Compound	Symmetry	Method	Ir 5d-band center vs. EF (occupied states) [eV]	Arsenic 4s occupation number per atom	As 4s-band center vs. EF (occupied states) [eV]	Arsenic 4p occupation number per atom	As 4p-band center vs. EF (occupied states) [eV]
La2Co3IrAs4	P-4m2	r²SCAN	-2.91	1.5	-11.77	3.6	-4.20